## InHg2CuS4 [Pmn21]
r2SCAN results
elastic constant (C11): 89.2 GPa
elastic constant (C12): 53.4 GPa
elastic constant (C13): 43.4 GPa
elastic constant (C22): 93.7 GPa
elastic constant (C23): 45.9 GPa
elastic constant (C33): 111 GPa

## potassium trivanadate [P21/m]
r2SCAN results
elastic constant (C44): 1.9 GPa
elastic constant (C55): 14.0 GPa
elastic constant (C66): 39.5 GPa
elastic constant (C15): 11.4 GPa
elastic constant (C25): 10.9 GPa
elastic constant (C35): 7.2 GPa

## Ag5Mg5Sr2 [Pmmm]
r2SCAN results
elastic constant (C44): 19.2 GPa
elastic constant (C55): 27.9 GPa
elastic constant (C66): 23.6 GPa

## C26H34Ag2N10O6 [P-1]
r²SCAN+rVV10 results
elastic constant (C11): 51.5 GPa
elastic constant (C12): 13.7 GPa
elastic constant (C13): 11.6 GPa
elastic constant (C22): 61.7 GPa
elastic constant (C23): 8.7 GPa
elastic constant (C33): 15.4 GPa

## Nb14Ba13O42 [P-1]
r2SCAN results
elastic constant (C11): 331 GPa
elastic constant (C12): 122 GPa
elastic constant (C13): 108 GPa
elastic constant (C22): 318 GPa
elastic constant (C23): 120 GPa
elastic constant (C33): 332 GPa

## ScHo3O6 [R-3]
r2SCAN results
elastic constant (C11): 278 GPa
elastic constant (C12): 102 GPa
elastic constant (C13): 126 GPa
elastic constant (C33): 218 GPa
elastic constant (C44): 68.0 GPa
elastic constant (C14): -3.6 GPa

## Pd2IrLa4 [C2/m]
r2SCAN results
elastic constant (C44): 22.2 GPa
elastic constant (C55): 8.9 GPa
elastic constant (C66): 16.5 GPa
elastic constant (C15): -5.2 GPa
elastic constant (C25): 0.3 GPa
elastic constant (C35): 0.6 GPa

## Sr5O13As3 [P63/m]
r2SCAN results
elastic constant (C11): 114 GPa
elastic constant (C12): 44.6 GPa
elastic constant (C13): 51.9 GPa
elastic constant (C33): 150 GPa
elastic constant (C44): 30.1 GPa

## InCu4Tb [F-43m]
r2SCAN results
elastic constant (C11): 178 GPa
elastic constant (C12): 85.6 GPa
elastic constant (C44): 66.0 GPa

## BiTi4Hf [C2/m]
r2SCAN results
elastic constant (C44): 84.8 GPa
elastic constant (C55): 53.4 GPa
elastic constant (C66): 80.7 GPa
elastic constant (C15): -4.7 GPa
elastic constant (C25): -2.8 GPa
elastic constant (C35): 7.5 GPa

## Y2ScAg [Imm2]
r2SCAN results
elastic constant (C44): 24.9 GPa
elastic constant (C55): 31.9 GPa
elastic constant (C66): 35.7 GPa

## PtMg4Si2 [R-3m]
r2SCAN results
elastic constant (C11): 112 GPa
elastic constant (C12): 46.7 GPa
elastic constant (C13): 32.0 GPa
elastic constant (C33): 174 GPa
elastic constant (C44): 33.5 GPa
elastic constant (C14): -1.3 GPa